Q: What does r²SCAN give for Pa2NiSi3 (Pmm2)?
A: The unscreened Drude plasma energy is 2.73 eV, the smallest eigenvalue of the unscreened plasma frequency tensor is 2.05 eV, the ħω of the lowest plasmon is 16.60 eV, the solar absorptance of an opaque sample is 45 %, the daylight transmittance of a 10 nm film is 25 % and the width of the hyperbolic frequency range is 0.00 eV.

Q: What does r²SCAN give for tetragonal Cu2AuAl (P4/mmm)?
A: The unscreened Drude plasma energy is 8.70 eV, the smallest eigenvalue of the unscreened plasma frequency tensor is 8.41 eV, the ħω of the lowest plasmon is 15.43 eV, the −Re(ε)/Im(ε) at a wavelength of 633 nm is 0.76, the solar absorptance of an opaque sample is 24 % and the daylight transmittance of a 10 nm film is 35 %.

Q: What does r²SCAN give for hexagonal Ba2Mg6In3 (P-62m)?
A: The unscreened Drude plasma energy is 3.23 eV, the smallest eigenvalue of the unscreened plasma frequency tensor is 2.42 eV, the ħω of the lowest plasmon is 9.94 eV, the −Re(ε)/Im(ε) at a wavelength of 633 nm is 0.21, the solar absorptance of an opaque sample is 38 % and the daylight transmittance of a 10 nm film is 29 %.

Q: What does r²SCAN give for tetragonal ZrPdAl2 (P4/mmm)?
A: The unscreened Drude plasma energy is 4.82 eV, the smallest eigenvalue of the unscreened plasma frequency tensor is 4.74 eV, the ħω of the lowest plasmon is 17.45 eV, the solar absorptance of an opaque sample is 42 %, the daylight transmittance of a 10 nm film is 26 % and the width of the hyperbolic frequency range is 0.00 eV.

Q: What does r²SCAN give for orthorhombic Ti2Pd2Au (Cmcm)?
A: The unscreened Drude plasma energy is 2.89 eV, the smallest eigenvalue of the unscreened plasma frequency tensor is 2.68 eV, the ħω of the lowest plasmon is 11.51 eV, the solar absorptance of an opaque sample is 48 %, the daylight transmittance of a 10 nm film is 23 % and the width of the hyperbolic frequency range is 0.00 eV.

Q: What does r²SCAN give for Mg4TaRh5 (P4/mmm)?
A: The unscreened Drude plasma energy is 4.00 eV, the smallest eigenvalue of the unscreened plasma frequency tensor is 3.47 eV, the ħω of the lowest plasmon is 15.08 eV, the −Re(ε)/Im(ε) at a wavelength of 633 nm is 0.22, the solar absorptance of an opaque sample is 39 % and the daylight transmittance of a 10 nm film is 29 %.

Q: What does r²SCAN give for tetragonal MgZr2Ir3 (P4/mmm)?
A: The unscreened Drude plasma energy is 4.90 eV, the smallest eigenvalue of the unscreened plasma frequency tensor is 3.92 eV, the ħω of the lowest plasmon is 12.18 eV, the solar absorptance of an opaque sample is 42 %, the daylight transmittance of a 10 nm film is 23 % and the width of the hyperbolic frequency range is 0.00 eV.

Task: estimate the r²SCAN result for tetragonal Y5MgAg4 (P4/mmm).
Answer: unscreened Drude plasma energy 4.14 eV, smallest eigenvalue of the unscreened plasma frequency tensor 3.77 eV, ħω of the lowest plasmon 11.32 eV, −Re(ε)/Im(ε) at a wavelength of 633 nm 0.39, solar absorptance of an opaque sample 40 % and daylight transmittance of a 10 nm film 45 %

Task: estimate the r²SCAN result for orthorhombic Mg8RuSn2 (Immm).
Answer: unscreened Drude plasma energy 3.74 eV, smallest eigenvalue of the unscreened plasma frequency tensor 3.58 eV, ħω of the lowest plasmon 12.23 eV, solar absorptance of an opaque sample 41 %, daylight transmittance of a 10 nm film 12 % and width of the hyperbolic frequency range 0.00 eV

Task: estimate the r²SCAN result for tetragonal Ti4NbC4 (I4/m).
Answer: unscreened Drude plasma energy 3.66 eV, smallest eigenvalue of the unscreened plasma frequency tensor 3.16 eV, ħω of the lowest plasmon 21.75 eV, solar absorptance of an opaque sample 48 %, daylight transmittance of a 10 nm film 28 % and width of the hyperbolic frequency range 0.00 eV

Q: What does r²SCAN give for tetragonal La2Zn4AlGe3 (P-4m2)?
A: The unscreened Drude plasma energy is 3.87 eV, the smallest eigenvalue of the unscreened plasma frequency tensor is 2.81 eV, the ħω of the lowest plasmon is 13.58 eV, the solar absorptance of an opaque sample is 41 %, the daylight transmittance of a 10 nm film is 18 % and the width of the hyperbolic frequency range is 0.00 eV.

Q: What does r²SCAN give for rhombohedral YSc2Au4Zn (R-3m)?
A: The unscreened Drude plasma energy is 3.50 eV, the smallest eigenvalue of the unscreened plasma frequency tensor is 3.31 eV, the ħω of the lowest plasmon is 11.94 eV, the −Re(ε)/Im(ε) at a wavelength of 633 nm is 0.90, the solar absorptance of an opaque sample is 36 % and the daylight transmittance of a 10 nm film is 40 %.